According to r²SCAN with HSE06's shift, a-Ge26Se74 (remark: a learned potential made the glass) has a refractive index at a wavelength of 1550 nm of 2.440.
According to r2SCAN meta-GGA, amorphous Ga19Te81 (remark: a learned potential made the glass) has an ε_s of 28.7.
At the r²SCAN with HSE06's shift level, amorphous 92Ta2O5–8Sc2O3 (mol%) (remark: a learned potential made the glass) shows a calculated E_g (Tauc) of 4.72 eV and a refractive index at a wavelength of 633 nm of 2.084.
According to r2SCAN meta-GGA, amorphous Ga40Sn33In27 oxide (remark: a learned potential made the glass) has an ε_s of 13.4.